## titanium dioxide (4 1 1) in No. 122
r2SCAN results
remark: perhaps lowered by a distortion
surface formation energy: 0.94 J/m^2
lab value: TiO2 (rutile, P42/mnm): mean surface energy = 2.2 J/m² (surface enthalpy)

## SrCu2F6 in No. 14
r2SCAN results
ρ_calc: 4.53 g/cm3
formation energy ΔEcp relative to the most competing phases: 14 meV atom⁻¹
cohesive energy: 4.28 eV per atom

## Os2Si in No. 55
r2SCAN results
volume: 13.3 A^3/atom

## Cu3(SeO3)2F2 in C2/m
r²SCAN+U+rVV10 results
remark: not an altermagnet
degree of spin polarisation of a current flowing in the best direction: 0.00 %
maximum altermagnetic spin splitting: 0.00 eV
mean altermagnetic band splitting: 0.000 eV

## TlTeF5 in No. 62
r²SCAN+rVV10 results
rigidity modulus: 10 GPa
modulus of elasticity in tension: 27 GPa

## SrNiHf2O6 in No. 19
r²SCAN+U results
volume: 12.8 A^3/atom

## MnCo3Ni4Ge4 in No. 58
r2SCAN results
ρ_calc: 8.88 g/cm3
formation energy ΔEcp relative to the most competing phases: 122 meV atom⁻¹
cohesive energy: 4.42 eV per atom
electronic density of states at the Fermi level N(EF): 0.46 per eV per atom

## Sc3MgSi in No. 14
r2SCAN results
theoretical band gap: 0.00 eV

## Ni4Pd11CdSe2 in No. 123
r2SCAN results
volume: 15.0 A^3/atom

## wolframite-type indium vanadate (0 1 0) in No. 13
r2SCAN results
surface formation energy: 0.67 J/m^2

## MnFeN in No. 31
r2SCAN results
volume: 10.5 A^3/atom

## K6PbMgSc4S12 in P2/m, (021) surface
r2SCAN results
remark: may be polar
surface formation energy: 0.44 J/m^2